{"formula": "GeIBr2", "sg": "C2/m, monoclinic", "case": "under 1 GPa", "xc": "r2SCAN+D3(BJ)", "hole mass (harmonic mean over directions) [m_e]": 1.972}
{"formula": "C7H8S", "sg": "P21", "xc": "r2SCAN+rVV10", "hole mass (harmonic mean over directions) [m_e]": 4.900}
{"formula": "AuAg2Bi4", "sg": "C2/m, monoclinic", "xc": "HSE06", "volume [Å³ per atom]": 26.4}
{"formula": "TiZnCd2", "sg": "P4/mmm, tetragonal", "case": "cell parameters taken from TiZnIn2", "xc": "WC", "magnetic moment [μB per atom]": 0.00}